1. LaCuN3 (R-3m): LAK density of states within about 0.4 eV of the Fermi level 0.683 states/eV per atom
2. orthorhombic ordered IrRh2Al1.5Ga1.5 (Pmmm, No. 47), +2.4% strain along [100], no Poisson relaxation: r²SCAN (remark: doubtful: the average over energy may be far from the value at the Fermi level itself, and can even change the other way) density of states within about 0.4 eV of the Fermi level 0.336 states/eV per atom
3. cubic Pt7Ni (Fm-3m, No. 225), ferromagnetically ordered: GGA-PBEsol density of states within about 0.4 eV of the Fermi level 1.450 states/eV per atom, spin polarisation near the Fermi level -21.58 %, largest spin moment on one atom 0.904 μB
4. orthorhombic Rh2CuNiAl2 (Cmcm, No. 63): DFT-LDA density of states within about 0.4 eV of the Fermi level 0.557 states/eV per atom